First-principles data

| Formula | Space group | Method | Result | measured |
|---|---|---|---|---|
| LiMnSb | No. 93 | r2SCAN+rVV10 | highest magnetic moment on any atom 4.27 μ_B; net magnetization 0.00 T; min(E_non-FM) − E_FM -253 meV per magnetic atom | - |
| europium difluoride | No. 186 | r²SCAN | highest magnetic moment on any atom 6.74 μ_B; net magnetization 1.70 T; min(E_non-FM) − E_FM 4 meV per magnetic atom | - |
| vanadium monoxide | No. 166 | r2SCAN+U | highest magnetic moment on any atom 2.18 μ_B; net magnetization 0.00 T; min(E_non-FM) − E_FM -382 meV per magnetic atom | - |
| dichromium pentoxide | No. 59 | r2SCAN+rVV10 | highest magnetic moment on any atom 0.68 μ_B; net magnetization 0.00 T; min(E_non-FM) − E_FM -99 meV per magnetic atom | - |
| NaMoF₄ | No. 14 | r2SCAN+U | highest magnetic moment on any atom 1.70 μ_B; net magnetization 0.00 T; min(E_non-FM) − E_FM -3 meV per magnetic atom | - |
| AcCrHO₂ | No. 136 | r2SCAN+rVV10 | highest magnetic moment on any atom 2.70 μ_B; net magnetization 0.00 T; min(E_non-FM) − E_FM -139 meV per magnetic atom | - |
| Tl2CuF4 | P21/c | r²SCAN | highest magnetic moment on any atom 0.75 μ_B; net magnetization 0.09 T; min(E_non-FM) − E_FM 0.0 meV per magnetic atom | - |
| GdLuN2 | R-3m | PBE | highest magnetic moment on any atom 6.84 μ_B; net magnetization 1.41 T; absolute DOS spin polarization at E_F 92 %; min(E_non-FM) − E_FM 1 meV per magnetic atom | - |
| CdMn₄Fe₃O₁₂ | No. 204 | r²SCAN | highest magnetic moment on any atom 3.58 μ_B; net magnetization 0.00 T; absolute DOS spin polarization at E_F 100 %; min(E_non-FM) − E_FM -92 meV per magnetic atom | - |
| cobalt(II) chloride | No. 166 | PBE | highest magnetic moment on any atom 2.51 μ_B; net magnetization 0.00 T; min(E_non-FM) − E_FM -1 meV per magnetic atom | ordered moment = 3.1 μB (rhombohedral, for Co, neutron diffraction) |
| GdIr₆B₃ | No. 6 | r²SCAN | highest magnetic moment on any atom 7.04 μ_B; net magnetization 0.61 T; absolute DOS spin polarization at E_F 4 %; min(E_non-FM) − E_FM 0.0 meV per magnetic atom | - |
| GdAuS₂ | No. 12 | r²SCAN | highest magnetic moment on any atom 6.96 μ_B; net magnetization 0.00 T; min(E_non-FM) − E_FM -3 meV per magnetic atom | - |